Crystal & Symmetry & System & Theory & Remark & Result \\
\hline
Mg$_6$Sn$_5$Bi & Immm, #71 & - & LDA & doubtful: it includes the strain energy of another functional's geometry & ΔH$_f$ -0.1 eV/atom \\
MgNi$_2$Pd$_2$Ag$_4$ & Immm, #71 & - & SevenNet-l3i5 (machine-learned potential) & - & G$_{VRH}$ 32.85 GPa; aggregate Young's modulus Y (VRH) 90.32 GPa; max. Γ phonon freq. (computed cell) 256.2 1/cm; enthalpy of mixing ΔH$_{mix}$ from the I4/mmm end members MgPd$_4$Ag$_4$ and MgNi$_4$Ag$_4$ 23.1 meV/atom; Poisson's ratio (Hill) 0.375; longitudinal wave velocity of the polycrystalline aggregate 4.226 km s⁻¹ \\
(11$\bar{2}$0) WCo surface & R$\bar{3}$m, #166 & 6.7-Å-thick slab & optB88-vdW & - & electronic density of states near the Fermi level (within about 0.2 eV) 1.312 states/eV per atom; spin polarization near the Fermi level -13.05 %; largest local spin magnetic moment μ$_{spin}$ 0.889 μ_B \\
LaPdIn$_4$ & Cmcm, #63 & - & r²SCAN & - & mean atomic volume 24 A^3/atom \\
(110) Pd$_3$Se surface & I$\bar{4}$, #82 & 14.3-Å-thick slab & LDA & - & vacuum work function 4.9 eV \\
(001) PbF$_3$ surface & Fm$\bar{3}$m, #225 & 18.0-Å-thick slab & mTASK & - & IP 8.5 eV \\
TaPt & P4/mmm, #123 & - & MACE-MPA-0 (machine-learned potential) & - & frequency of the lowest Γ-point optical mode (negative values denote imaginary frequencies) 95.38 1/cm \\
(001) Ti$_4$Mo$_3$ surface & C2/m, #12 & 10.4-Å-thick slab & HSEsol & doubtful: it includes the strain energy of another functional's geometry & γ$_{surf}$ 2.7 J m-2 \\